An In atom (bonded to 5 O; 2.54 Å from the defect) at interstitial H (charge -1; as a hydroxyl; nearest metals In at 2.5 Å, In at 2.6 Å, In at 2.8 Å, In at 2.8 Å and In at 3.0 Å) in amorphous In$_{2}$O$_{3}$ (a-In$_{2}$O$_{3}$) was studied in LAK on r2SCAN geometries (remark: such values missed their lab check, which had only other elements; a learned potential made the glass; it may ionize in a larger cell; metals trap two of the electrons, and in HSE06 such forms are almost never as stable as charge +1; includes a lasting rearrangement of the glass), where its ¹¹⁵In nuclear quadrupole coupling constant (C_Q) equals -229 MHz.

Within r2SCAN meta-GGA, an In atom (bonded to 6 O; 3.83 Å from the defect) at an O vacancy holding one H (charge -1; as H on metal; the missing O was bonded to 1 In and 2 Zn; nearest metals Zn at 1.8 Å, In at 1.9 Å, Zn at 1.9 Å, In at 3.1 Å and Ga at 3.5 Å) in amorphous InGaZnO_x (In/Ga/Zn molar ratio 3/1/2) (remark: such values missed their lab check, which had only other elements; a learned potential made the glass; it may ionize in a larger cell; metals trap two of the electrons, and in HSE06 such forms are almost never as stable as charge +1) is found to have a ¹¹⁵In nuclear quadrupole coupling constant (C_Q) of -201 MHz and a quadrupolar asymmetry of 0.53.